formula; symmetry; case; functional; remark; result; expt.
SrPb3O4; Pm-3m; -; WC; -; mean atomic volume 17.4 Å3/atom; -
Hg2Se4TeZn3 (010) surface; R3m, rhombohedral; 8.4 Å thick film; HSE03; -; calculated min. direct gap 1.651 eV; -
AlCo (11-20) surface; P3m1, trigonal; 8.0 Å thick film; r2SCAN+rVV10; doubtful: it includes the strain energy of another functional's geometry; specific surface energy 1.87 J m⁻²; -
AuAlS2; P2/c; -; LDA; -; hole conductivity effective mass (directional harmonic mean) 0.351 m_0; -
3R beta-CuCNS; R3m; Br substituting for S, 1 in 8; HSE06; -; "calculated largest energy gap near the Fermi level 2.086 eV; calculated E_gap (HOMO-LUMO) 0.000 eV"; CuCNS (β, R3m): optical gap = 3.6 eV (p-type, absorption edge at 345 nm, diffuse reflectance)
SiO2; Pnnm; Al substituting for Si, 1 in 16; HSE06; -; "a 5.095 Å; unit cell dimension b 8.856 Å; c 8.732 Å; mean distance between the dopant and its 4 nearest neighbours 1.731 Å; relative change in mean atomic volume 1.567 %"; -
TaPd9Ga2; P4/mmm; neutral Pd-on-Ta antisite, 48-atom cell; r2SCAN+SOC; doubtful: the cells may differ in a second way, such as a distortion that only some of them made, so their differences needn't come from the stated change; DOS within ~0.4 eV of EF 0.572 states/eV per atom; -
Co3Ir4Ru (110) surface; P4/mmm, tetragonal; 5.6 Å thick film; N12; -; "DOS within ~0.2 eV of EF 1.852 states/eV per atom; spin polarization near EF -18.76 %; max. atomic spin moment ms 1.483 μ_B"; -